r²SCAN predicts that Li7Si2O6(AsO4) (Pmn21) has a density of 2.79 g/cm³, an energy above the convex hull of competing phases of 17 meV/atom and a cohesive energy of 5.04 eV atom⁻¹.
GGA-PBEsol predicts that barium lanthanum copper oxide (Ba3La2Cu4O10) (I4mm) has a density of 6.65 g/cm³ and an electronic DOS g(EF) of 0.38 per eV per atom.
rev-vdW-DF2 predicts that GaSe6Cl3 (Cm) has a density of 3.16 g/cm³.
r²SCAN predicts that Na2Sr(AsO4)F (I4/mcm) has a cell volume per atom of 13.0 A^3/atom.
r2SCAN+rVV10 predicts that gallium zirconium bromide (Ga2ZrBr6) (P-3) has a density of 4.21 g/cm³ and a cohesive energy of 3.44 eV atom⁻¹.
r²SCAN gives Cs2NiO3 (Cmcm) a density of 4.65 g/cm³, an energy above the convex hull of competing phases of 52 meV/atom and a cohesive energy of 3.64 eV atom⁻¹.
Experimentally, BiPO4 (monoclinic, P21/c) has a formation enthalpy of -1173 kJ/mol, or -2.026 eV/atom. r²SCAN predicts that high-temperature monoclinic bismuth phosphate has a formation enthalpy of -2.09 eV atom⁻¹.
r2SCAN+U+rVV10 predicts that manganese tungsten iodide (MnWI5) (C222_1) has a maximum local magnetic moment of 4.55 μB, a volume magnetization μ0M of 0.00 T and an energy gain of the FM state over the most stable alternative spin configuration of -205.4 meV per magnetic atom.